Simulation summary

## Au2Pd [No. 166], (11-20) facet, 8.5 Å thick layer
DFT-LDA results
electron work function: 5.21 eV

## Zr3NbAl2C2 [P3m1], (11-20) surface, 6.5 Å film
r²SCAN+D3(BJ) results
electron work function: 3.00 eV

## CuPt2Y [No. 139], (1 0 0) facet, 8.2 Å thick layer
r²SCAN+SOC results
electron work function: 3.65 eV

## Pd2TaZn [No. 123], (1 1 0) facet, 4.0 Å thick layer
r²SCAN+SOC results
electron work function: 4.38 eV

## SeTa2 [No. 129], nanosheet, 3L
r²SCAN+D3(BJ)+SOC results
electron work function: 3.68 eV

## ReS4Zr [No. 12], nanosheet, 1-layer slab
r²SCAN+rVV10 results
electron work function: 5.84 eV

## Al5TaTi4 [No. 10], (1 1 0) facet, 10.3 Å thick layer
hybrid DFT (HSE06) results
electron work function: 3.77 eV

## As2LaMg2, slab model of the (10-11) surface, thickness ≈ 10 Å, indices referred to the ordered cell, P substituted for the outermost As
DFT (r2SCAN) results
electron work function: 4.33 eV

## Cu2MnRh5 [No. 139], (1 0 0) facet, 3.8 Å thick layer
DFT (PBEsol) results
electron work function: 5.04 eV

## Ca3Pt4Ga2 [C2/m], (001) surface, 16.9 Å film
vdW-DF-cx results
electron work function: 2.41 eV

## MoNb4 [No. 87], (1 0 1) facet, 8.8 Å thick layer
hybrid DFT (HSE06) results
electron work function: 3.56 eV

## Al (aluminum) [No. 166], (0001) facet, 14.0 Å thick layer
hybrid DFT (HSE06) results
electron work function: 4.08 eV
experiment: Al (Fm-3m): work function = 4.1 eV (gate electrode metal)